Calculated properties

r2SCAN meta-GGA run on HfZrO₄ (hafnium zirconate) (Cmmm, no. 65), under 12 GPa finished: largest Hf–ligand distance in the first coordination shell = 2.062 Å, change in cell volume = -4.777 %
DFT (PBEsol) run on ScAl4Sb5 (I-4) (remark: doubtful) finished: electron band mass = 0.63 m₀
GFN1-xTB (tight binding) run on InGa2Al2P5 (Imm2) finished: lowest zone-centre optic mode frequency (negative when imaginary) = 55.36 1/cm
HISS run on Rb₅CuO₂Te (P4/mmm, no. 123) finished: elastic tensor component C33 = 42.02 GPa, elastic tensor component C44 = 6.47 GPa, Voigt-Reuss-Hill Poisson ratio ν_VRH = 0.317, aggregate compressional wave velocity V_P = 3.096 km/s, transverse elastic wave velocity in the polycrystal = 1.602 km/s, Debye temperature (elastic) = 167.2 K
DFT-LDA run on LiRhS₂ (P3̄m1, no. 164) finished: electron band mass = 0.60 m₀
HSE06 hybrid DFT run on Nb6PtAu (Pm-3) finished: density of states N(E) averaged over approximately E_F ± 0.4 eV = 0.815 states/eV per atom
r2SCAN meta-GGA run on GaScIn₂N₄ (Cm, no. 8), -2% biaxial strain parallel to (100) finished: lowest zone-centre optic mode frequency (negative when imaginary) = 122.2 1/cm
r2SCAN meta-GGA run on B₂NAs (Pmn2₁, no. 31) finished: volume per atom = 9.6 Å3/atom
HSE06 hybrid DFT run on LiMoOsAl (F-43m), +1.2% biaxial strain in the (001) plane finished: lowest zone-centre optic mode frequency (negative when imaginary) = 167.7 1/cm
DFT (PBEsol) run on ZrSi₃CGe₃ (R3m, no. 160) finished: volume per atom = 19.7 Å3/atom
DFT-LDA run on KSrHgSb (F4̄3m, no. 216) finished: reciprocal of the direction-averaged inverse hole effective mass = 0.467 m₀
HSE06 hybrid DFT run on Si₃GeN₄ (Pm, no. 6) finished: electron band mass = 0.43 m₀
r2SCAN meta-GGA run on VRuIrGa (F4̄3m, no. 216) finished: density of states N(E) averaged over approximately E_F ± 0.2 eV = 0.688 states/eV per atom, mean Fermi speed = 1.760 10⁵ m/s, spin polarization near the Fermi level = 96.79 %, maximum site-projected spin moment = 1.080 μ_B
AM05 run on Mg5Zn2O7 (I4/mmm) (remark: doubtful: it includes the strain energy of another functional's geometry) finished: formation energy from the elements = -2.38 eV atom⁻¹
HSE06 hybrid DFT run on BaSrO₄ (Cmmm, no. 65) (remark: doubtful: it includes the strain energy of another functional's geometry) finished: BaO₂–SrO₂ mixing energy (I4/mmm endmembers as reference) = 27.47 meV atom⁻¹
PET-MAD-S 1.6 (machine-learned potential) run on BaSrF₄ (P4/mmm, no. 123), (1,1) superlattice finished: Hill-averaged shear modulus G_H = 32.25 GPa, Young's modulus (Voigt–Reuss–Hill average) = 83.16 GPa, Voigt-Reuss-Hill Poisson ratio ν_VRH = 0.289, aggregate compressional wave velocity V_P = 4.841 km/s, transverse elastic wave velocity in the polycrystal = 2.637 km/s, Debye temperature (elastic) = 334.4 K
B3PW91 run on In₂PAs (Pmc2₁, no. 26) finished: calculated min. direct gap = 1.184 eV
DFT (PBEsol) run on CsKAl₂Pb₂ (P4mm, no. 99) finished: Hill-averaged shear modulus G_H = 8.52 GPa, Young's modulus (Voigt–Reuss–Hill average) = 21.49 GPa, elastic tensor component C11 = 37.85 GPa, elastic tensor component C12 = 15.91 GPa, elastic tensor component C13 = 9.14 GPa, elastic tensor component C33 = 13.43 GPa
DFT (PBEsol) run on Fe₆ZnGe (P4/mmm, no. 123), +0.8% biaxial strain parallel to (001) finished: density of states N(E) averaged over approximately E_F ± 0.2 eV = 0.542 states/eV per atom, spin polarization near the Fermi level = -1.80 %, maximum site-projected spin moment = 2.438 μ_B, E(ε) − E(0) = 0.409 meV atom⁻¹, average in-plane stress (tensile positive) = 0.897 GPa
evGW0@r²SCAN run on SrSbS2Cl (C2/m) finished: calculated min. direct gap = 2.833 eV
GLLB-SC run on BaAl2O4 (Ama2), -1% biaxial strain in the (001) plane finished: calculated bandgap = 7.66 eV; vs experiment: unstrained BaAl2O4 (P63): band gap 5.8 eV (approximate)
AM05 run on SnSiSe₃ (R3̄, no. 148) finished: reciprocal of the direction-averaged inverse hole effective mass = 0.573 m₀
PBEsol+SOC run on Rb₂VMnF₆ (Fm3̄m, no. 225) finished: magnetic moment per atom = 0.20 μ_B/atom
PBE0 run on Mg₂Zn₂Se₃Te (C2, no. 5) finished: calculated bandgap = 3.37 eV